Task: estimate the HISS result for interstitial O$_2$ in a-InGaZnO$_4$ (at a site beside a void where it rests at charge 0 as a triplet O2 molecule, with O bonded to no metal, and O bonded to no metal) (remark: a learned potential made the glass; not checked against measurements, and a related check on crystals missed; one site in one model).
Answer: (−2/−1) defect level below the bottom of the conduction band 0.59 eV